Calculated properties

We ran DFT-PBE on cubic Cd₄TeSe₃ [P4̄3m] and found that its mean atomic volume is 31.4 Å3/atom.